First-principles data

crystal & case & theory & remark & calculated mean energy of the majority-spin impurity band in the gap (above the valence band edge) [eV] & calculated bottom of the majority-spin impurity band in the gap (above the valence band edge) [eV] & calculated top of the majority-spin impurity band in the gap (above the valence band edge) [eV] & filling of the majority-spin impurity band in the gap [%] & share on N of the majority-spin impurity band in the gap [%] & share on N's neighbors of the majority-spin impurity band in the gap [%] \\
\hline
F-43m 3C-SiC with N impurities filling 3.7% of the Si sites (N_N = 1.8×10²¹ cm⁻³) & ordered neutral dopants, r2SCAN lattice parameters of the pristine host, site symmetry 3m, spin-orbit coupling neglected & TASK on r2SCAN geometries & not checked against measurements; the valence band edge is ill-defined & 1.10 & 0.65 & 1.43 & 100 & 35 & 35 \\